Relaxed structures from a DFT study of F at the Σ27 (115)[1-10] symmetric tilt grain boundary in fcc Cu

They can include metastable forms and reference structures, such as a clean host or a free molecule. Learned potentials proposed many of the starting structures, and made any amorphous part.

A periodic cell (Cu215F), relaxed in r2SCAN with the first 30 atoms held:
216
Lattice="7.5851 0 0 0 13.1378 0 0 0 24.9664" pbc="T T T"
Cu 0 7.559 0.283
Cu 2.528 7.559 0.283
Cu 5.057 7.559 0.283
Cu 1.264 2.945 0.716
Cu 3.793 2.945 0.716
Cu 6.321 2.945 0.716
Cu 1.264 5.498 1.005
Cu 3.793 5.498 1.005
Cu 6.321 5.498 1.005
Cu 0 10.713 0.956
Cu 2.528 10.713 0.956
Cu 5.057 10.713 0.956
Cu 1.264 12.79 1.396
Cu 3.793 12.79 1.396
Cu 6.321 12.79 1.396
Cu 1.264 6.221 23.57
Cu 3.793 6.221 23.57
Cu 6.321 6.221 23.57
Cu 0 4.144 24.01
Cu 2.528 4.144 24.01
Cu 5.057 4.144 24.01
Cu 1.264 12.067 23.961
Cu 3.793 12.067 23.961
Cu 6.321 12.067 23.961
Cu 1.264 9.514 24.25
Cu 3.793 9.514 24.25
Cu 6.321 9.514 24.25
Cu 0 0.99 24.683
Cu 2.528 0.99 24.683
Cu 5.057 0.99 24.683
Cu 1.262 8.708 2.037
Cu 3.789 8.709 2.035
Cu 6.319 8.708 2.035
Cu 0.002 1.588 2.287
Cu 2.531 1.588 2.287
Cu 5.059 1.587 2.285
Cu 2.527 4.085 2.635
Cu 5.055 4.085 2.635
Cu 7.583 4.085 2.636
Cu 2.523 6.67 3.016
Cu 5.051 6.672 3.013
Cu 7.579 6.671 3.015
Cu 1.262 10.956 3.081
Cu 3.789 10.957 3.081
Cu 6.319 10.957 3.081
Cu 1.265 0.113 3.81
Cu 3.792 0.115 3.809
Cu 6.322 0.114 3.809
Cu 1.262 2.529 4.232
Cu 3.791 2.53 4.233
Cu 6.316 2.53 4.233
Cu 2.523 9.124 4.178
Cu 5.05 9.125 4.175
Cu 7.578 9.124 4.177
Cu 1.258 4.967 4.607
Cu 3.787 4.967 4.608
Cu 6.312 4.967 4.609
Cu 5.053 11.596 5.149
Cu 7.581 11.596 5.15
Cu 2.524 11.596 5.15
Cu 1.252 7.325 5.253
Cu 3.781 7.324 5.257
Cu 6.307 7.324 5.257
Cu 2.522 0.878 5.801
Cu 5.051 0.876 5.796
Cu 7.579 0.876 5.8
Cu 2.518 3.271 6.236
Cu 5.046 3.266 6.245
Cu 7.577 3.27 6.235
Cu 1.253 9.833 6.253
Cu 3.781 9.832 6.254
Cu 6.31 9.832 6.253
Cu 2.511 5.656 6.676
Cu 5.041 5.65 6.686
Cu 7.572 5.656 6.676
Cu 1.256 12.333 7.222
Cu 3.785 12.332 7.221
Cu 6.311 12.331 7.22
Cu 2.509 8.066 7.347
Cu 5.039 8.065 7.346
Cu 7.57 8.066 7.346
Cu 3.788 1.561 7.843
Cu 6.299 1.561 7.844
Cu 1.251 1.563 7.851
Cu 1.247 4.004 8.254
Cu 3.768 4.008 8.25
Cu 6.312 4.008 8.25
Cu 2.513 10.541 8.335
Cu 5.04 10.54 8.334
Cu 7.569 10.542 8.335
Cu 1.242 6.41 8.693
Cu 3.764 6.417 8.684
Cu 6.304 6.418 8.682
Cu 1.244 8.708 9.429
Cu 3.772 8.708 9.429
Cu 6.3 8.708 9.429
Cu 2.53 12.972 9.415
Cu 5.042 12.977 9.448
Cu 7.555 12.97 9.417
Cu 2.532 2.425 9.781
Cu 5.039 2.439 9.818
Cu 7.549 2.426 9.782
Cu 2.484 4.931 10.222
Cu 7.582 4.932 10.22
Cu 5.034 4.96 10.179
Cu 1.246 10.969 10.484
Cu 3.778 10.957 10.488
Cu 6.3 10.959 10.487
Cu 1.247 6.87 11.122
Cu 3.766 6.869 11.114
Cu 6.312 6.87 11.113
Cu 1.248 0.879 11.314
Cu 3.779 1.026 11.437
Cu 6.303 1.022 11.434
Cu 5.036 8.939 11.566
Cu 2.506 8.955 11.562
Cu 7.566 8.957 11.561
Cu 3.796 3.58 11.704
Cu 6.272 3.577 11.702
F 1.246 3.062 11.879
Cu 2.52 12.133 12.242
Cu 5.038 12.144 12.233
Cu 7.56 12.133 12.241
Cu 2.51 5.516 12.778
Cu 5.041 5.51 12.768
Cu 7.571 5.511 12.775
Cu 1.242 10.174 13.217
Cu 3.771 10.178 13.214
Cu 6.298 10.18 13.213
Cu 5.035 2.546 13.478
Cu 2.526 2.615 13.509
Cu 7.545 2.613 13.504
Cu 1.249 7.588 13.528
Cu 3.782 7.6 13.524
Cu 6.303 7.602 13.522
Cu 1.248 0.46 13.828
Cu 3.763 0.45 13.853
Cu 6.317 0.451 13.851
Cu 3.773 4.537 14.622
Cu 6.309 4.538 14.622
Cu 1.246 4.587 14.681
Cu 2.504 11.605 14.745
Cu 5.034 11.611 14.74
Cu 7.564 11.605 14.744
Cu 2.513 9.084 15.124
Cu 5.042 9.086 15.124
Cu 7.57 9.085 15.124
Cu 1.243 2.24 15.583
Cu 3.767 2.23 15.582
Cu 6.306 2.232 15.58
Cu 5.045 6.538 15.562
Cu 2.525 6.556 15.572
Cu 7.565 6.556 15.574
Cu 1.239 13.07 16.266
Cu 3.77 13.06 16.276
Cu 6.295 13.061 16.275
Cu 2.519 4.023 16.744
Cu 5.043 4.026 16.729
Cu 7.566 4.023 16.745
Cu 1.249 10.657 16.703
Cu 3.778 10.654 16.703
Cu 6.305 10.655 16.703
Cu 1.255 8.233 17.117
Cu 3.785 8.232 17.116
Cu 6.311 8.232 17.117
Cu 5.04 1.549 17.64
Cu 2.51 1.542 17.653
Cu 7.567 1.542 17.653
Cu 1.257 5.857 17.744
Cu 3.787 5.856 17.745
Cu 6.314 5.856 17.745
Cu 2.511 12.275 18.28
Cu 5.041 12.276 18.285
Cu 7.569 12.277 18.28
Cu 2.522 9.896 18.723
Cu 5.049 9.899 18.724
Cu 7.578 9.898 18.723
Cu 1.255 3.283 18.778
Cu 3.784 3.284 18.777
Cu 6.31 3.284 18.778
Cu 2.527 7.508 19.168
Cu 5.055 7.508 19.167
Cu 7.584 7.509 19.169
Cu 1.25 0.778 19.734
Cu 3.78 0.78 19.729
Cu 6.306 0.781 19.729
Cu 2.527 5.078 19.803
Cu 5.055 5.078 19.803
Cu 7.584 5.078 19.804
Cu 1.257 11.563 20.356
Cu 3.785 11.563 20.357
Cu 6.316 11.564 20.357
Cu 1.264 9.129 20.731
Cu 3.793 9.129 20.731
Cu 6.32 9.129 20.731
Cu 2.522 2.567 20.823
Cu 5.05 2.567 20.823
Cu 7.579 2.567 20.824
Cu 1.27 6.711 21.152
Cu 3.799 6.712 21.153
Cu 6.326 6.712 21.152
Cu 1.264 4.411 21.877
Cu 3.792 4.412 21.877
Cu 6.32 4.412 21.877
Cu 2.522 0.115 21.967
Cu 5.05 0.114 21.967
Cu 7.578 0.114 21.968
Cu 2.526 10.665 22.329
Cu 5.055 10.666 22.329
Cu 7.584 10.665 22.329
Cu 0.004 8.166 22.677
Cu 2.533 8.166 22.677
Cu 5.061 8.166 22.678
Cu 1.262 2.155 22.947
Cu 3.79 2.154 22.946
Cu 6.319 2.154 22.945

A periodic cell (Cu215F), relaxed in r2SCAN with the first 30 atoms held:
216
Lattice="7.5851 0 0 0 13.1378 0 0 0 24.9664" pbc="T T T"
Cu 0 7.559 0.283
Cu 2.528 7.559 0.283
Cu 5.057 7.559 0.283
Cu 1.264 2.945 0.716
Cu 3.793 2.945 0.716
Cu 6.321 2.945 0.716
Cu 1.264 5.498 1.005
Cu 3.793 5.498 1.005
Cu 6.321 5.498 1.005
Cu 0 10.713 0.956
Cu 2.528 10.713 0.956
Cu 5.057 10.713 0.956
Cu 1.264 12.79 1.396
Cu 3.793 12.79 1.396
Cu 6.321 12.79 1.396
Cu 1.264 6.221 23.57
Cu 3.793 6.221 23.57
Cu 6.321 6.221 23.57
Cu 0 4.144 24.01
Cu 2.528 4.144 24.01
Cu 5.057 4.144 24.01
Cu 1.264 12.067 23.961
Cu 3.793 12.067 23.961
Cu 6.321 12.067 23.961
Cu 1.264 9.514 24.25
Cu 3.793 9.514 24.25
Cu 6.321 9.514 24.25
Cu 0 0.99 24.683
Cu 2.528 0.99 24.683
Cu 5.057 0.99 24.683
Cu 1.263 8.712 2.034
Cu 3.79 8.713 2.033
Cu 6.318 8.712 2.034
Cu 0.003 1.588 2.287
Cu 2.532 1.588 2.287
Cu 5.061 1.589 2.286
Cu 2.526 4.086 2.634
Cu 5.055 4.086 2.634
Cu 7.583 4.085 2.634
Cu 2.524 6.675 3.012
Cu 5.051 6.677 3.008
Cu 7.579 6.673 3.01
Cu 1.265 10.958 3.082
Cu 3.793 10.96 3.083
Cu 6.32 10.959 3.082
Cu 1.268 0.117 3.812
Cu 3.798 0.12 3.809
Cu 6.324 0.119 3.812
Cu 1.261 2.531 4.231
Cu 3.791 2.534 4.231
Cu 6.317 2.531 4.233
Cu 2.526 9.125 4.175
Cu 5.051 9.127 4.176
Cu 7.58 9.124 4.172
Cu 1.257 4.969 4.602
Cu 3.786 4.972 4.603
Cu 6.312 4.97 4.603
Cu 2.53 11.603 5.146
Cu 5.057 11.604 5.149
Cu 7.583 11.6 5.147
Cu 1.253 7.325 5.25
Cu 3.782 7.326 5.257
Cu 6.309 7.326 5.251
Cu 2.529 0.886 5.801
Cu 5.052 0.886 5.809
Cu 7.581 0.884 5.804
Cu 2.518 3.275 6.23
Cu 5.045 3.27 6.238
Cu 7.573 3.272 6.232
Cu 1.259 9.838 6.245
Cu 6.311 9.837 6.248
Cu 3.786 9.845 6.256
Cu 2.512 5.655 6.674
Cu 5.045 5.654 6.676
Cu 7.57 5.654 6.674
Cu 1.273 12.336 7.201
Cu 3.796 12.34 7.217
Cu 6.306 12.336 7.214
Cu 2.513 8.074 7.336
Cu 5.041 8.072 7.339
Cu 7.57 8.073 7.335
Cu 1.254 1.57 7.858
Cu 3.774 1.568 7.875
Cu 6.309 1.563 7.879
Cu 1.245 3.999 8.243
Cu 3.775 4.018 8.234
Cu 6.302 4.004 8.246
Cu 2.515 10.548 8.335
Cu 7.576 10.531 8.325
Cu 5.047 10.555 8.343
Cu 1.244 6.416 8.669
Cu 3.768 6.428 8.675
Cu 6.302 6.423 8.673
Cu 7.572 12.878 9.295
Cu 1.248 8.698 9.419
Cu 3.776 8.72 9.425
Cu 6.302 8.713 9.424
Cu 2.565 12.959 9.401
Cu 5.058 13.015 9.51
Cu 2.505 2.466 9.829
Cu 5.023 2.467 9.835
Cu 7.554 2.491 9.837
Cu 2.503 4.95 10.192
Cu 5.03 4.966 10.189
Cu 7.569 4.958 10.193
Cu 1.254 10.922 10.498
Cu 3.775 10.974 10.494
Cu 6.31 10.957 10.5
F 0.629 0.773 11.063
Cu 1.248 6.881 11.107
Cu 3.771 6.882 11.106
Cu 6.305 6.881 11.108
Cu 3.708 1.071 11.463
Cu 6.166 1.172 11.592
Cu 2.513 8.947 11.567
Cu 7.567 8.949 11.564
Cu 5.037 8.952 11.562
Cu 3.762 3.589 11.743
Cu 1.245 3.596 11.762
Cu 6.301 3.641 11.764
Cu 2.515 12.161 12.229
Cu 5.037 12.191 12.22
Cu 7.565 12.157 12.261
Cu 2.513 5.538 12.786
Cu 7.569 5.547 12.793
Cu 5.032 5.552 12.786
Cu 1.244 10.207 13.194
Cu 3.777 10.2 13.205
Cu 6.3 10.215 13.193
Cu 5.033 2.55 13.509
Cu 2.509 2.578 13.531
Cu 1.251 7.625 13.515
Cu 3.775 7.623 13.518
Cu 6.308 7.63 13.512
Cu 7.547 2.598 13.556
Cu 3.767 0.446 13.866
Cu 6.313 0.444 13.919
Cu 1.261 0.471 13.851
Cu 1.248 4.53 14.626
Cu 3.78 4.524 14.625
Cu 6.292 4.535 14.629
Cu 2.503 11.616 14.74
Cu 5.033 11.607 14.753
Cu 7.568 11.613 14.751
Cu 2.511 9.099 15.116
Cu 5.045 9.098 15.114
Cu 7.57 9.096 15.114
Cu 2.517 6.54 15.541
Cu 7.573 6.542 15.542
Cu 5.043 6.551 15.545
Cu 1.242 2.224 15.615
Cu 3.774 2.221 15.619
Cu 6.289 2.225 15.633
Cu 6.292 13.049 16.313
Cu 1.237 13.057 16.289
Cu 3.769 13.054 16.294
Cu 2.513 4.03 16.732
Cu 5.039 4.032 16.735
Cu 7.569 4.031 16.732
Cu 6.309 10.648 16.707
Cu 1.25 10.653 16.704
Cu 3.774 10.651 16.704
Cu 1.255 8.226 17.103
Cu 3.784 8.229 17.102
Cu 6.313 8.227 17.104
Cu 2.508 1.535 17.673
Cu 5.034 1.533 17.683
Cu 7.567 1.535 17.677
Cu 1.257 5.859 17.737
Cu 3.784 5.861 17.736
Cu 6.314 5.861 17.736
Cu 2.51 12.27 18.294
Cu 5.036 12.264 18.305
Cu 7.569 12.267 18.299
Cu 2.52 9.892 18.724
Cu 5.049 9.889 18.721
Cu 7.58 9.89 18.724
Cu 1.253 3.29 18.772
Cu 3.78 3.29 18.774
Cu 6.31 3.29 18.772
Cu 2.528 7.507 19.161
Cu 5.054 7.506 19.163
Cu 7.583 7.506 19.163
Cu 1.25 0.774 19.749
Cu 3.776 0.773 19.752
Cu 6.307 0.772 19.751
Cu 2.525 5.082 19.8
Cu 5.054 5.081 19.8
Cu 7.582 5.081 19.799
Cu 1.255 11.559 20.366
Cu 3.781 11.557 20.367
Cu 6.313 11.555 20.366
Cu 1.263 9.126 20.731
Cu 3.792 9.126 20.731
Cu 6.32 9.124 20.73
Cu 2.52 2.573 20.82
Cu 5.049 2.572 20.82
Cu 7.577 2.572 20.819
Cu 1.27 6.712 21.149
Cu 3.798 6.712 21.151
Cu 6.326 6.71 21.151
Cu 1.261 4.415 21.876
Cu 3.79 4.414 21.875
Cu 6.319 4.413 21.876
Cu 2.521 0.113 21.976
Cu 5.049 0.112 21.975
Cu 7.577 0.113 21.976
Cu 2.525 10.66 22.334
Cu 5.054 10.662 22.332
Cu 7.583 10.66 22.333
Cu 0.004 8.164 22.678
Cu 2.533 8.164 22.678
Cu 5.061 8.164 22.678
Cu 1.261 2.156 22.943
Cu 3.789 2.156 22.945
Cu 6.318 2.155 22.944

A periodic cell (Cu215F), relaxed in r2SCAN with the first 30 atoms held:
216
Lattice="7.5851 0 0 0 13.1378 0 0 0 24.9664" pbc="T T T"
Cu 0 7.559 0.283
Cu 2.528 7.559 0.283
Cu 5.057 7.559 0.283
Cu 1.264 2.945 0.716
Cu 3.793 2.945 0.716
Cu 6.321 2.945 0.716
Cu 1.264 5.498 1.005
Cu 3.793 5.498 1.005
Cu 6.321 5.498 1.005
Cu 0 10.713 0.956
Cu 2.528 10.713 0.956
Cu 5.057 10.713 0.956
Cu 1.264 12.79 1.396
Cu 3.793 12.79 1.396
Cu 6.321 12.79 1.396
Cu 1.264 6.221 23.57
Cu 3.793 6.221 23.57
Cu 6.321 6.221 23.57
Cu 0 4.144 24.01
Cu 2.528 4.144 24.01
Cu 5.057 4.144 24.01
Cu 1.264 12.067 23.961
Cu 3.793 12.067 23.961
Cu 6.321 12.067 23.961
Cu 1.264 9.514 24.25
Cu 3.793 9.514 24.25
Cu 6.321 9.514 24.25
Cu 0 0.99 24.683
Cu 2.528 0.99 24.683
Cu 5.057 0.99 24.683
Cu 1.262 8.717 2.037
Cu 3.789 8.717 2.038
Cu 6.317 8.717 2.038
Cu 0.003 1.592 2.287
Cu 2.532 1.592 2.286
Cu 5.06 1.592 2.285
Cu 2.527 4.091 2.634
Cu 5.055 4.091 2.634
Cu 7.584 4.092 2.635
Cu 2.522 6.683 3.012
Cu 5.05 6.683 3.01
Cu 7.579 6.682 3.008
Cu 1.262 10.97 3.083
Cu 3.791 10.971 3.083
Cu 6.32 10.97 3.084
Cu 1.266 0.131 3.811
Cu 3.794 0.132 3.81
Cu 6.322 0.131 3.811
Cu 1.263 2.547 4.231
Cu 3.791 2.547 4.231
Cu 6.319 2.548 4.231
Cu 2.524 9.147 4.182
Cu 5.049 9.146 4.182
Cu 7.58 9.142 4.177
Cu 1.258 4.984 4.604
Cu 3.786 4.984 4.604
Cu 6.314 4.985 4.604
Cu 5.052 11.623 5.15
Cu 1.253 7.342 5.247
Cu 3.781 7.344 5.249
Cu 6.309 7.343 5.247
Cu 2.526 11.624 5.151
Cu 7.582 11.624 5.151
Cu 2.525 0.91 5.8
Cu 5.05 0.91 5.8
Cu 7.581 0.912 5.797
Cu 2.52 3.299 6.236
Cu 5.048 3.298 6.236
Cu 7.578 3.299 6.235
Cu 1.254 9.867 6.254
Cu 3.783 9.872 6.265
Cu 6.312 9.866 6.252
Cu 2.516 5.681 6.675
Cu 5.041 5.681 6.674
Cu 7.571 5.683 6.673
Cu 1.266 12.378 7.209
Cu 3.784 12.38 7.225
Cu 6.303 12.378 7.209
Cu 2.51 8.098 7.331
Cu 5.041 8.097 7.331
Cu 7.569 8.099 7.33
Cu 1.264 1.621 7.852
Cu 3.782 1.61 7.861
Cu 6.301 1.622 7.852
Cu 1.248 4.046 8.247
Cu 3.778 4.039 8.249
Cu 6.305 4.046 8.246
Cu 2.507 10.593 8.333
Cu 5.048 10.593 8.334
Cu 7.57 10.602 8.333
Cu 1.244 6.455 8.675
Cu 3.772 6.454 8.676
Cu 6.299 6.455 8.674
Cu 7.573 13.084 9.28
Cu 1.237 8.752 9.411
Cu 3.772 8.754 9.407
Cu 6.306 8.751 9.411
Cu 2.514 13.041 9.45
Cu 5.048 13.04 9.45
Cu 2.514 2.483 9.842
Cu 5.042 2.483 9.841
Cu 7.57 2.475 9.846
Cu 2.51 4.981 10.2
Cu 5.031 4.982 10.201
Cu 7.563 4.983 10.196
Cu 1.262 10.969 10.487
Cu 3.777 11.027 10.462
Cu 6.291 10.964 10.49
Cu 1.254 6.915 11.093
Cu 3.775 6.933 11.096
Cu 6.297 6.916 11.093
Cu 3.781 1.036 11.457
Cu 1.295 1.132 11.512
Cu 6.268 1.127 11.514
Cu 2.505 9.006 11.544
Cu 5.041 9.006 11.545
F 7.56 12.428 11.526
Cu 7.565 8.965 11.562
Cu 1.239 3.631 11.773
Cu 3.771 3.618 11.771
Cu 6.303 3.631 11.775
Cu 2.53 12.135 12.246
Cu 5.023 12.132 12.249
Cu 2.512 5.579 12.769
Cu 5.041 5.581 12.769
Cu 7.569 5.585 12.771
Cu 1.235 10.194 13.221
Cu 3.77 10.179 13.228
Cu 6.307 10.188 13.223
Cu 2.503 2.419 13.445
Cu 5.04 2.419 13.447
Cu 7.564 2.414 13.445
Cu 1.252 7.636 13.502
Cu 3.779 7.631 13.503
Cu 6.308 7.635 13.503
Cu 1.237 0.331 13.889
Cu 6.309 0.333 13.896
Cu 3.773 0.352 13.888
Cu 1.248 4.422 14.521
Cu 3.776 4.413 14.515
Cu 6.306 4.423 14.521
Cu 2.497 11.547 14.782
Cu 5.042 11.548 14.782
Cu 7.562 11.54 14.8
Cu 2.516 9.048 15.135
Cu 5.041 9.047 15.134
Cu 7.572 9.053 15.128
Cu 2.519 6.46 15.495
Cu 5.046 6.459 15.495
Cu 7.575 6.463 15.496
Cu 1.242 2.164 15.575
Cu 3.774 2.167 15.581
Cu 6.306 2.165 15.577
Cu 1.237 13.008 16.31
Cu 3.768 13.009 16.309
Cu 6.297 13.008 16.311
Cu 2.515 3.997 16.657
Cu 5.046 3.998 16.657
Cu 7.573 3.999 16.66
Cu 1.252 10.596 16.736
Cu 3.777 10.602 16.727
Cu 6.301 10.596 16.737
Cu 1.257 8.16 17.092
Cu 3.785 8.165 17.099
Cu 6.314 8.162 17.093
Cu 2.509 1.513 17.653
Cu 5.041 1.513 17.654
Cu 7.568 1.513 17.658
Cu 1.261 5.803 17.725
Cu 3.788 5.802 17.721
Cu 6.317 5.804 17.724
Cu 2.511 12.238 18.305
Cu 5.04 12.237 18.306
Cu 7.568 12.236 18.307
Cu 1.256 3.285 18.728
Cu 3.784 3.284 18.725
Cu 6.313 3.284 18.729
Cu 2.521 9.852 18.735
Cu 5.046 9.852 18.734
Cu 7.576 9.851 18.733
Cu 0.001 7.466 19.155
Cu 2.53 7.466 19.155
Cu 5.058 7.467 19.155
Cu 1.251 0.761 19.736
Cu 3.779 0.763 19.735
Cu 6.308 0.76 19.737
Cu 0 5.053 19.804
Cu 2.529 5.054 19.803
Cu 5.056 5.054 19.803
Cu 1.254 11.541 20.369
Cu 3.783 11.54 20.367
Cu 6.312 11.54 20.369
Cu 1.264 9.104 20.733
Cu 3.792 9.104 20.736
Cu 6.32 9.104 20.733
Cu 2.522 2.57 20.794
Cu 5.051 2.57 20.794
Cu 7.579 2.569 20.794
Cu 1.273 6.696 21.151
Cu 3.801 6.695 21.151
Cu 6.329 6.695 21.151
Cu 1.264 4.401 21.879
Cu 3.792 4.401 21.879
Cu 6.32 4.401 21.88
Cu 2.521 0.104 21.964
Cu 5.05 0.104 21.965
Cu 7.578 0.104 21.966
Cu 2.526 10.654 22.334
Cu 5.054 10.653 22.334
Cu 7.582 10.653 22.334
Cu 0.005 8.157 22.68
Cu 2.533 8.158 22.68
Cu 5.063 8.157 22.68
Cu 1.262 2.146 22.931
Cu 3.79 2.146 22.931
Cu 6.319 2.146 22.931

A periodic cell (Cu215F), relaxed in r2SCAN with the first 30 atoms held:
216
Lattice="7.5851 0 0 0 13.1378 0 0 0 24.9664" pbc="T T T"
Cu 0 7.559 0.283
Cu 2.528 7.559 0.283
Cu 5.057 7.559 0.283
Cu 1.264 2.945 0.716
Cu 3.793 2.945 0.716
Cu 6.321 2.945 0.716
Cu 1.264 5.498 1.005
Cu 3.793 5.498 1.005
Cu 6.321 5.498 1.005
Cu 0 10.713 0.956
Cu 2.528 10.713 0.956
Cu 5.057 10.713 0.956
Cu 1.264 12.79 1.396
Cu 3.793 12.79 1.396
Cu 6.321 12.79 1.396
Cu 1.264 6.221 23.57
Cu 3.793 6.221 23.57
Cu 6.321 6.221 23.57
Cu 0 4.144 24.01
Cu 2.528 4.144 24.01
Cu 5.057 4.144 24.01
Cu 1.264 12.067 23.961
Cu 3.793 12.067 23.961
Cu 6.321 12.067 23.961
Cu 1.264 9.514 24.25
Cu 3.793 9.514 24.25
Cu 6.321 9.514 24.25
Cu 0 0.99 24.683
Cu 2.528 0.99 24.683
Cu 5.057 0.99 24.683
Cu 1.262 8.718 2.03
Cu 3.789 8.719 2.028
Cu 6.319 8.718 2.029
Cu 0.003 1.593 2.287
Cu 2.531 1.593 2.288
Cu 5.06 1.593 2.287
Cu 2.526 4.092 2.636
Cu 5.055 4.093 2.635
Cu 7.584 4.092 2.635
Cu 2.522 6.681 3.007
Cu 5.051 6.682 3.011
Cu 7.579 6.681 3.007
Cu 1.263 10.973 3.085
Cu 3.793 10.973 3.085
Cu 6.319 10.972 3.085
Cu 1.266 0.133 3.814
Cu 3.794 0.133 3.812
Cu 6.322 0.133 3.812
Cu 1.262 2.549 4.234
Cu 3.791 2.548 4.233
Cu 6.317 2.548 4.233
Cu 2.523 9.14 4.164
Cu 5.051 9.133 4.157
Cu 7.58 9.138 4.164
Cu 1.257 4.987 4.607
Cu 3.784 4.984 4.606
Cu 6.314 4.984 4.605
Cu 1.253 7.347 5.249
Cu 3.778 7.343 5.249
Cu 6.311 7.342 5.249
Cu 2.528 11.627 5.153
Cu 5.053 11.63 5.158
Cu 7.579 11.627 5.152
Cu 2.526 0.913 5.802
Cu 5.053 0.904 5.807
Cu 7.578 0.914 5.801
Cu 2.519 3.303 6.238
Cu 5.047 3.291 6.24
Cu 7.575 3.303 6.237
Cu 3.791 9.848 6.219
Cu 6.303 9.848 6.219
Cu 1.254 9.86 6.228
Cu 2.512 5.689 6.679
Cu 5.042 5.676 6.672
Cu 7.571 5.689 6.679
Cu 1.256 12.381 7.213
Cu 3.784 12.376 7.234
Cu 6.315 12.377 7.235
Cu 2.508 8.105 7.339
Cu 5.04 8.093 7.334
Cu 7.571 8.106 7.34
Cu 1.253 1.624 7.854
Cu 3.788 1.616 7.861
Cu 6.305 1.616 7.862
Cu 3.775 4.041 8.249
Cu 6.304 4.042 8.249
Cu 1.247 4.057 8.246
Cu 2.523 10.558 8.273
Cu 5.043 10.566 8.308
Cu 7.563 10.558 8.276
Cu 1.243 6.477 8.686
Cu 3.776 6.452 8.673
Cu 6.296 6.452 8.673
Cu 3.756 8.746 9.415
Cu 6.318 8.745 9.416
Cu 1.245 8.801 9.444
Cu 2.564 13.123 9.38
Cu 7.53 13.124 9.382
Cu 5.046 13.017 9.479
Cu 2.507 2.496 9.847
Cu 5.04 2.482 9.849
Cu 7.574 2.497 9.848
Cu 2.506 4.992 10.197
Cu 5.034 4.982 10.197
Cu 7.561 4.994 10.198
Cu 3.786 10.98 10.442
Cu 6.296 10.976 10.445
F 1.244 11.677 10.475
Cu 1.245 6.931 11.1
Cu 3.779 6.921 11.097
Cu 6.295 6.92 11.098
Cu 3.766 1.053 11.465
Cu 6.317 1.055 11.47
Cu 1.251 1.162 11.541
Cu 5.036 9.002 11.538
Cu 2.51 8.977 11.568
Cu 7.564 8.974 11.569
Cu 3.77 3.618 11.761
Cu 6.298 3.62 11.763
Cu 1.241 3.659 11.777
Cu 2.513 12.108 12.232
Cu 5.041 12.134 12.196
Cu 7.567 12.11 12.235
Cu 2.515 5.58 12.772
Cu 5.038 5.574 12.769
Cu 7.561 5.581 12.772
Cu 3.767 10.18 13.219
Cu 6.302 10.181 13.219
Cu 1.243 10.135 13.274
Cu 5.033 2.435 13.441
Cu 2.508 2.455 13.456
Cu 7.561 2.454 13.456
Cu 1.249 7.619 13.52
Cu 3.783 7.627 13.516
Cu 6.301 7.627 13.515
Cu 1.246 0.36 13.876
Cu 3.768 0.352 13.862
Cu 6.308 0.352 13.866
Cu 1.246 4.441 14.534
Cu 3.777 4.435 14.534
Cu 6.3 4.435 14.535
Cu 2.503 11.551 14.775
Cu 5.032 11.553 14.778
Cu 7.562 11.552 14.775
Cu 2.521 9.041 15.149
Cu 7.562 9.041 15.149
Cu 5.042 9.056 15.135
Cu 2.519 6.466 15.511
Cu 5.045 6.468 15.515
Cu 7.571 6.465 15.513
Cu 1.244 2.172 15.578
Cu 3.773 2.168 15.572
Cu 6.301 2.168 15.573
Cu 1.237 13.014 16.301
Cu 3.766 13.015 16.297
Cu 6.295 13.015 16.298
Cu 2.516 3.999 16.667
Cu 5.044 3.996 16.666
Cu 7.571 4 16.667
Cu 1.247 10.604 16.725
Cu 3.775 10.607 16.726
Cu 6.306 10.607 16.726
Cu 1.255 8.167 17.106
Cu 3.787 8.169 17.108
Cu 6.309 8.17 17.108
Cu 2.511 1.516 17.653
Cu 5.038 1.515 17.652
Cu 7.565 1.515 17.653
Cu 1.259 5.806 17.729
Cu 3.788 5.805 17.732
Cu 6.316 5.806 17.731
Cu 2.511 12.242 18.3
Cu 5.039 12.243 18.299
Cu 7.566 12.241 18.301
Cu 1.254 3.283 18.731
Cu 3.783 3.283 18.734
Cu 6.311 3.282 18.735
Cu 2.518 9.857 18.732
Cu 5.047 9.857 18.729
Cu 7.576 9.856 18.731
Cu 0 7.469 19.16
Cu 2.529 7.469 19.16
Cu 5.057 7.47 19.163
Cu 1.249 0.763 19.733
Cu 3.778 0.763 19.734
Cu 6.307 0.762 19.735
Cu 0 5.053 19.806
Cu 2.526 5.053 19.806
Cu 5.055 5.053 19.805
Cu 1.255 11.543 20.365
Cu 3.784 11.542 20.365
Cu 6.311 11.541 20.365
Cu 1.263 9.106 20.734
Cu 3.792 9.107 20.733
Cu 6.319 9.107 20.733
Cu 2.521 2.568 20.798
Cu 5.05 2.568 20.798
Cu 7.579 2.568 20.798
Cu 1.272 6.696 21.153
Cu 3.799 6.695 21.152
Cu 6.329 6.695 21.153
Cu 1.263 4.401 21.881
Cu 3.792 4.401 21.88
Cu 6.32 4.4 21.88
Cu 2.521 0.105 21.963
Cu 5.049 0.105 21.965
Cu 7.578 0.105 21.965
Cu 2.526 10.655 22.332
Cu 5.054 10.654 22.333
Cu 7.583 10.654 22.333
Cu 0.004 8.159 22.679
Cu 2.534 8.159 22.68
Cu 5.062 8.159 22.679
Cu 1.262 2.146 22.933
Cu 3.79 2.146 22.933
Cu 6.319 2.146 22.933
